Computed values

DFT-r2SCAN run on iron silicide (Fe5Si3) (No. 193), Ni-on-Fe substitution (Ni_Fe) (8-fold site), substituted fraction x = 1/20 finished: energy of substitution = -0.3 eV
optB88-vdW run on La5Ga4Al (P4/mmm) (remark: doubtful: it includes the strain energy of another functional's geometry) finished: E_form = -0.5 eV per atom
PET-MAD-S 1.6 (machine-learned potential) run on radium calcium arsenide (RaCa2As2) (No. 164) finished: lowest q = 0 optical phonon frequency ν_opt (minus sign if imaginary) = 55.09 cm^-1
DD-r²SCANH run on stannite CdCu2SiTe4 (No. 121) finished: calculated widest band gap in the vicinity of the Fermi level = 1.227 eV, calculated E_LUMO − E_HOMO = 1.227 eV